Calculated properties

- LaCu2 in P6/mmm, Cu 2p3/2 core-level photoemission: DFT-HSE06 BE relative to EF 930.64 eV
- Sr2MoO4 in Immm, Sr 3d5/2 core-level photoemission: r2SCAN+U (remark: The crystal has few states at the Fermi level, so the lifted electron may raise that level in the supercell, and the energy with it. In r2SCAN such crystals' lines lay up to 0.8 eV above those with the electron taken out) BE relative to EF 133.42 eV
- Fe3O4 in Imma, O 1s core level, reference: IrO2, in space group 136: DFT-r2SCAN BE relative to EF 529.83 eV, BE shift -0.17 eV, core-level shift in the initial-state approximation -0.27 eV, screening contribution to the core-level shift 0.10 eV
- B2 PdAl in Pm-3m, Pd 3d core-level photoemission, reference: palladium, in space group 225: DFT-r2SCAN BE relative to EF 337.10 eV, BE shift 2.02 eV, core-level shift in the initial-state approximation 1.28 eV, screening contribution to the core-level shift 0.74 eV
- La2Ni2In in P4/mbm, Ni 2p core-level photoemission, reference: NiAl, in space group 221: DFT-r2SCAN BE relative to EF 852.14 eV, BE shift -0.66 eV, core-level shift in the initial-state approximation -0.56 eV, screening contribution to the core-level shift -0.10 eV
- Co7NiSi16 in Fm-3m, Si 2p core-level photoemission, reference: silicon, in space group 227: DFT-r2SCAN BE relative to EF 99.24 eV, BE shift 0.45 eV, core-level shift in the initial-state approximation 0.69 eV, screening contribution to the core-level shift -0.24 eV
- rock-salt VN in Fm-3m, N 1s core-level photoemission, reference: TiN, in space group 225: DFT-r2SCAN BE relative to EF 396.78 eV, BE shift -0.39 eV, core-level shift in the initial-state approximation -0.14 eV, screening contribution to the core-level shift -0.25 eV
- TiS in P-6m2, S 2p3/2 core-level photoemission: DFT-HSE06 BE relative to EF 162.60 eV